Simulation summary

O vacancy near the interface of amorphous Al₂O₃ on the (001) surface of bixbyite In₂O₃, 0.1 Å into the bixbyite In2O3 from interface 2, at a site bonded to 1 Al + 2 In
functional: TASK
remark: one site in one model; shallow levels aren't counted
lowest-energy charge state when the Fermi level lies at the valence band edge of bixbyite In₂O₃: 2 e
charge state of lowest formation energy with EF at the CBM of In₂O₃ in the bixbyite structure: 0.00 e